Simulation summary

formula  symmetry  theory  result
tetragonal Fr$_2$NbBr$_5$Cl  I4mm  r²SCAN+rVV10  average niobium spin moment with its induced spin polarisation included 1 μ_B
Fe7Ti5O18  P1  r²SCAN+U  CBM effective mass 48.00 mₑ
CsRb3Au2P2  Pm  r²SCAN+rVV10  mean atomic volume 31.2 Å³ per atom
monoclinic LiPtI$_4$ (lithium platinum iodide)  P2$_1$/c  r²SCAN+rVV10  Pt 5d PDOS per atom integrated over occupied states 8.7; centre of gravity of the occupied Pt 5d states with respect to the top of the valence band -3.38 eV; I 5p PDOS per atom integrated over occupied states 5.2; centre of gravity of the occupied I 5p states with respect to the top of the valence band -2.56 eV
Li4CoPoO6  C2  r²SCAN+U  Co spin moment magnitude (with SOC) 2.61 μ_B
orthorhombic La$_2$Zn$_5$Si (lanthanum zinc silicide)  Cmcm  r²SCAN  imaginary part of the dielectric constant due to interband transitions at 0.5 eV 74; imaginary part of the dielectric constant due to interband transitions at 0.75 eV 40; imaginary part of the dielectric constant due to interband transitions at 1 eV 29; imaginary part of the dielectric constant due to interband transitions at 1.25 eV 26; imaginary part of the dielectric constant due to interband transitions at 1.5 eV 25; imaginary part of the dielectric constant due to interband transitions at 2 eV 23
triclinic Sr$_2$CuF$_8$ (strontium copper fluoride)  P$\bar{1}$  r²SCAN + SOC  magnetocrystalline anisotropy K 0.019 MJ/m³; MCA energy 0.0091 meV per magnetic atom; spin contribution to the magnetization 0.08 T
HfCoAl  P-62m  r²SCAN  shortest Co–Al distance 2.43 Å; shortest Hf–Co distance 2.68 Å